When a (201)-oriented CoFe5 surface (#123) is calculated with DFT (r2SCAN), the surface energy σ is 2.68 J/m2.
When Ni3La2Ge (#166) is calculated with DFT (r2SCAN), the density ρ is 8.37 g cm⁻³, the energy relative to competing phases is 155 meV atom⁻¹, the cohesion energy is 4.65 eV atom⁻¹ and the DOS(E_F) is 0.81 per eV per atom.
When Nd3GaO6 (Cmc21) is calculated with DFT (r2SCAN), the density ρ is 6.65 g cm⁻³ and the energy relative to competing phases is -20 meV atom⁻¹.
When CdAg2SiSe2S2 (#5) is calculated with r2SCAN+rVV10, the formation energy per atom is -0.48 eV atom⁻¹.
When BeCd4Te5 (#82) is calculated with B3LYP, the theoretical VBM–CBM gap is 1.95 eV.
When SrZnMoF7 (P21/c) is calculated with DFT (r2SCAN), the density ρ is 4.83 g cm⁻³, the energy relative to competing phases is 29 meV atom⁻¹ and the cohesion energy is 4.56 eV atom⁻¹.
When Al3S4 (Fd-3m) is calculated with r2SCAN with the coupling to phonons, the electronic heat capacity coefficient calculated with r2SCAN, after any correction for spin-orbit interaction is 5.24 mJ/(mol K²).
We ran r2SCAN+U on PdMnSO6 (#163) and found that its largest site-resolved magnetic moment is 4.28 μ_B, its μ_0M is 0.00 T and its energy advantage of parallel spin alignment over the best alternative arrangement is -4 meV per magnetic atom.
When AlNi5Sc12 (#71) is calculated with DFT (PBEsol), the square-wire resistivity ρ (w = 8 nm, T = 300 K) is 151.0 μΩ cm.
When the (001) surface of ScTiN2 (I41/amd) is calculated with DFT (r2SCAN), the work function is 2.47 eV.
When a (001)-oriented InAsSe surface (#62) is calculated with r2SCAN+rVV10, the ionisation energy is 5.43 eV.
We ran r2SCAN+rVV10 on Be2MgSe3 (#36) (temperature: 300) and found that its r2SCAN-BTE phonon thermal conductivity at 300 K, maximised over all directions is 20.40 W/m·K, its directionally averaged lattice thermal conductivity κ_l at 300 K for a monoisotopic composition (Peierls–Boltzmann equation, r2SCAN) is 21.90 W/m·K, its Γ_4ph/Γ_total of heat-carrying phonons at 300 K (r2SCAN, BTE) is 6.8 %, its cutoff MFP giving half of the total lattice thermal conductivity at 300 K by the BTE with the r2SCAN meta-GGA is 159.8 nm, its aa component of the lattice thermal conductivity tensor at 300 K (BTE with r2SCAN force constants) is 18.18 W/m·K and its b-axis lattice thermal conductivity at 300 K from the Boltzmann transport equation with r2SCAN is 20.40 W/m·K.
When VBO4 (#20) is calculated with DFT (r2SCAN), the V/N is 13.7 Å³/atom.
We ran r2SCAN+U on Sr2Cu3O5 (Immm) and found that its formation energy per atom is -1.72 eV atom⁻¹.
We ran r2SCAN+rVV10 on RbSc3Te4 (P63/mmc) and found that its formation energy per atom is -1.38 eV atom⁻¹.
We ran r2SCAN+rVV10 on perovskite RhTbO3 and found that its formation energy per atom is -2.52 eV atom⁻¹.